First-principles data

Calculations on Ga4BP5 [R3m] with GFN1-xTB (tight binding) yield a cell volume per atom of 20.5 A^3/atom.
With GGA-PBEsol, we obtain for Al3Ni2Ru [P4/mmm] a softest optical mode frequency at q = 0 (negative if unstable) of 133.7 1/cm, a phonon contribution to the basal-plane electrical resistivity at 300 K of 8.138 μΩ cm, a phonon-limited electrical resistivity ρ_c at 300 K of 14.40 μΩ cm, an electron-phonon coupling strength λ of 0.223 and a conduction-electron mean free path at 300 K of 15.50 nm.
With GGA-PBEsol, we obtain for InLa2Si [Amm2] a bulk resistivity at room temperature of 95.4 μΩ cm.
Calculations on tetra-auricupride (CuAu) (under uniaxial strain of -2.4% in the [001] direction, other dimensions fixed) with N12 yield a softest optical mode frequency at q = 0 (negative if unstable) of 171.1 1/cm.
Calculations on ordered Cd0.75Mg0.25S0.75Te0.25 [R3m] with HSE yield a theoretical lowest direct bandgap of 1.995 eV.
Calculations on CdP2 [Pna21] (+1.2% biaxial strain in the (001) plane) with HSE yield a maximum first-shell bond length around phosphorus of 2.209 Å and a strain along the (001) plane normal of -1.123 %.
Calculations on Ga2Zn2ScY [P-3m1] with PET-OMAD-S (machine-learned potential) (remark: without LO-TO splitting) yield a highest Γ-point phonon frequency of 235 1/cm.
With HSE, we obtain for In3Zn2AlPt3Ba3 [Cm] a cell volume per atom of 27.0 A^3/atom.
With r2SCANh, we obtain for BiLaO3 [R-3] (under an applied pressure of 2 GPa) a theoretical E_gap of 3.91 eV.
With SCAN+rVV10, we obtain for AlY2Si2 [Immm] (+1% isotropic strain within the (001) plane) an average DOS within approximately ±0.2 eV of the Fermi level of 0.463 states/eV per atom.
Calculations on Ca4AsSbO [I4mm] (+0.8% isotropic strain within the (100) plane) with PBEsol+D3 yield a strain energy of 1.118 meV atom⁻¹ and a ⟨σ_∥⟩ (tension positive) of 0.945 GPa.
Calculations on AlB2PAs2 [Imm2] (-2% uniaxial strain along [010]) with evGW0@r2SCAN yield a theoretical E_gap of 1.33 eV.